Calculated properties

r2SCANh run on Bi8 O48 Rh1 Sr16 Y7 (P1̄) finished: net magnetic moment = 0.00 μB per atom
r²SCAN run on As1 Co1 Hf2 (P2₁/m), (0 1 2)-oriented surface finished: surface energy = 1.59 J/m²
r²SCAN run on NiCu3Al6 (P3m1) finished: volume = 14.2 Å³ per atom
r²SCAN run on Ti3SnO8 (P2/m), (100) surface finished: surface energy = 1.09 J/m²
r²SCAN run on C3 Nb1 Ti2 (Pnma) finished: shear modulus = 210 GPa, Young's modulus = 505 GPa
r²SCAN run on Ca1 O4 Rh2 (Pnma), (1 0 0)-oriented surface finished: surface energy = 1.47 J/m²
r2SCAN+rVV10 run on In1 La2 Te1 (R3̄m), (101̄4)-oriented surface finished: work function = 2.68 eV
r²SCAN run on Rh18Zn10SiB8 (P4/mbm) finished: calculated band gap = 0.00 eV
vdW-DF3-opt2 run on Ca3 Cu2 P4 Pb2 (R3̄m) finished: density = 5.37 g/cm³, energy above competing phases = -1 meV/atom, states at Fermi level = 0.04 per eV per atom
r2SCAN+rVV10 run on SmGaTe2 (P21/m) finished: bulk modulus = 56 GPa
r2SCAN+rVV10 run on Al2SbAs (I-42d) finished: density = 4.04 g/cm³, energy above competing phases = 18 meV/atom, cohesive energy = 3.74 eV/atom
r²SCAN run on Ce3 Ga1 N1 (Pm3̄m) finished: volume = 23.2 Å³ per atom
the study of doping limits (r2SCAN, against HSE06's band edges) run on SnW2O8 (P2/c) finished: n-type doping limit below the conduction-band bottom = -0.12 eV, p-type doping limit above the valence-band top = 2.15 eV
r²SCAN run on CuAu-ordered InGaSb2 (P-4m2), (112) surface (remark: on (112), C next to Ga, O to Ga and Sb) finished: energy of CO2's fragments side by side in r2SCAN = 1.06 eV
r²SCAN run on Al1 Cu1 Zr1 (Imma) finished: formation energy = -0.46 eV per atom
HSE run on Ag2CuSbSe4 (I-4) finished: calculated band gap = 0.28 eV
HSE run on LiTmSiO4 (Pnma) (remark: 4f levels left out) finished: calculated least direct gap = 6.71 eV, calculated band gap with spin-orbit coupling = 6.64 eV
r²SCAN run on Cu2 S2 Si1 Te2 Zn1 (C2) finished: formation energy = -0.41 eV per atom
HSEsol run on Ag7 Br48 Cs16 Na1 Nd8 (Fm3̄m) finished: density = 4.52 g/cm³, energy above competing phases = 18 meV/atom
r²SCAN run on In1 Sm5 Zn4 (P4/mmm), (0 0 1)-oriented surface finished: surface energy = 1.22 J/m²
a calculation of effective masses (r2SCAN on HSE06+D3's structure, without spin-orbit coupling) run on Li3 S4 Sb1 (Pmn2₁) finished: holes' distance to the next band at their edge = 0.01 eV
r²SCAN run on Mg4 Ni1 Pb1 (Immm) finished: density = 4.81 g/cm³, energy above competing phases = 27 meV/atom, cohesive energy = 2.50 eV/atom, states at Fermi level = 0.26 per eV per atom
r²SCAN run on S2 Sn1 (Fd3̄m) finished: electronic permittivity by r2SCAN = 6.36 [lab value: S2 Sn1 (P-3m1): electronic permittivity 5.7 (along c, infrared reflectivity)]
r2SCAN+rVV10 run on ordered AgAlTe₁.₅Se₀.₅ (C2), (1 1 1̄)-oriented surface finished: surface energy = 0.44 J/m²
r²SCAN run on ScTiSn (I4/mmm) finished: bulk modulus = 85 GPa
r²SCAN run on O7 Ti2 Zn3 (Cmc2₁), (0 1 0)-oriented surface finished: surface energy = 1.05 J/m²
HSE run on Mg2BiN (R-3m) finished: calculated band gap = 0.00 eV
r2SCAN+rVV10 run on Ta1 Te4 Ti1 (P3̄m1) finished: bulk modulus = 33 GPa
r²SCAN run on B4 Ca1 Hf1 Ru6 (Pmmm) finished: bulk modulus = 238 GPa
r2SCAN with spin-orbit coupling, by independent particles and with the shift to HSE06's gap run on Ag3 Cu1 Ir4 O32 S8 (C2/m), gap: HSE06, wavelength: 589, thickness: 500 finished: spread of the onset of absorption between polarisations with spin-orbit coupling = 0.11 eV, absorption coefficient at 589 nm with spin-orbit coupling = 0 per μm, limiting solar efficiency of a film 500 nm thick with spin-orbit coupling = 8.4 %, electronic permittivity by independent particles with spin-orbit coupling = 3.50
r2SCANh run on As2 Cd1 Sn2 (R3̄m) finished: volume = 24.6 Å³ per atom
the study of adsorption in HSE06+D4 (starting from r2SCAN's structures) run on Hg1 Ni2 Zr2 (P4/mbm), (1 1 0)-oriented surface finished: adsorption energy of H by HSE06+D4 = -1.11 eV